First-principles data

PBEsol predicts that a neutral vacant Si site (Va_Si) (site 2 of 2) in ZnSiO₃ in Imm2 (periodic cell with 30 atoms) (remark: doubtful) has a M_tot per cell of 0.224 μ_B and a highest spin magnetic moment among all atomic sites of 0.214 μ_B. revPBE gives ordered Ge₀.₅Si₂.₅N₄ in I-4 a computed widest band gap in the vicinity of the Fermi level of 3.608 eV and a computed energy gap between occupied and unoccupied states of 3.608 eV. PBE predicts that a (001)-oriented surface of wulfenite (PbMoO₄) (15.4 Å thick film) has a computed min. direct gap of 2.874 eV. PBEsol gives a (100)-oriented surface of Ta₃Ga₂ in P4/mbm (3.4 Å thick film) a computed Eg of 0.00 eV. HSE06@PBE predicts that C at the Si position (C_Si) in SiO₂ in R32 (1 in every 9 substituted) has a computed widest band gap in the vicinity of the Fermi level of 7.275 eV and a computed energy gap between occupied and unoccupied states of 7.275 eV. Experimentally, undoped SiO2 (phase not stated) has a band gap of 9.0 eV (300 K). rev-vdW-DF2 predicts that BiP₆ in P-1 has a mean atomic volume of 20.3 Å³/atom. HSE06@PBE predicts that a sheet of PbSn3O4 in P4mm (3 layers) has a computed min. direct gap of 1.090 eV. rSCAN predicts that In₄Ga₂As₅P in Cm (remark: doubtful: it includes the strain energy of another functional's geometry) has an enthalpy of formation of -0.40 eV atom⁻¹. PBE gives ordered Ga₀.₄Al₀.₆P₀.₈As₀.₂ in R3m an a-axis lattice constant of 3.925 angstrom, a c lattice constant of 48.08 angstrom, a theoretical density of 3.255 g/cc, an avg. NN distance rNN of 2.393 angstrom and a minimum interatomic distance of 2.379 angstrom. BLYP predicts that ScBN₂ in C2/m (remark: doubtful: it includes the strain energy of another functional's geometry) has an enthalpy of formation of -1.09 eV atom⁻¹. r²SCAN predicts that a neutral vacant Li site (Va_Li) in LiTiO₂ in I4₁/amd (periodic cell with 32 atoms) has a near-Fermi-level density of states (DOS, window half-width ≈ 0.4 eV) of 0.350 states/eV per atom. PBE gives Ag at the Na position (Ag_Na) in NaFeO₂ in C2/m (1 in every 8 substituted) a M_tot per cell of 0.001 μ_B and a highest spin magnetic moment among all atomic sites of 4.035 μ_B.